Simulation summary

| formula | space group | system | theory | remark | result |
|---|---|---|---|---|---|
| MgO | Fm$\bar{3}$m, no. 225 | Li$_{Mg}$, Δμ$_i$ = 0 for all elements, relative to the elemental phases | r2SCAN with HSE06 band edges | not checked against measurements | defect formation energy at mid-gap 1.60 eV; favored charge state for the Fermi level at the gap center -1 e |
| GeSi$_3$ | P$\bar{4}$m2, no. 115 | Rh$_{Si}$, at the 1c position of the ordered alloy, a site surrounded by 4 Si at 2.36 Å on average, with chemical potentials set to their elemental values | r2SCAN with HSE06 band edges | not checked against measurements | defect formation energy at mid-gap 0.41 eV; favored charge state for the Fermi level at the gap center 1 e |
| h-BN | P6$_3$/mmc, no. 194 | Fe$_{i}$, Δμ$_i$ = 0 for all elements, relative to the elemental phases | rev-vdW-DF2 with HSE06 band edges | a lower state may be missing; not checked against measurements | defect formation energy at mid-gap 3.68 eV; favored charge state for the Fermi level at the gap center 0.00 e |
| rutile TiO$_2$ | - | Mg$_{Ti}$, Δμ$_i$ = 0 for all elements, relative to the elemental phases | DFT-HSE06 | a hybrid suits this metal reservoir poorly; not checked against measurements | defect formation energy at mid-gap 3.62 eV; favored charge state for the Fermi level at the gap center -2 e; formation energy E$_f$ of the defect with charge 0 for a Fermi level at the top of the valence band 6.11 eV; formation energy E$_f$ of the defect with charge -2 for a Fermi level at the top of the valence band 7.03 eV |